Simulation summary

Within PBE, NbVF6 in I4/m is found to have a heat of formation of -2.82 eV/atom. Within HSE06, triclinic AgIr(PO₄)₂ in P-1, triclinic is found to have a heat of formation of -1.48 eV/atom. rhombohedral LiVN₂ in R3m, rhombohedral was studied in r2SCAN, where its heat of formation equals -0.71 eV/atom. Within r2SCAN+U, rhombohedral Mg₂FeRuO₆ in R3, rhombohedral is found to have a heat of formation of -2.06 eV/atom. Within r2SCAN, monoclinic KLiNi₂O₄ in C2/m, monoclinic is found to have a heat of formation of -1.39 eV/atom. Within r2SCAN+U, orthorhombic BaNiO₂ in Pmmm, orthorhombic is found to have a heat of formation of -1.86 eV/atom. cubic Ir₂As in Fm-3m, cubic (non-spin-polarized) was studied in r2SCAN, where its heat of formation equals -0.04 eV/atom. Within r2SCAN+rVV10, monoclinic Li₂Al₂SeSCl₄ in P2, monoclinic is found to have a heat of formation of -1.70 eV/atom.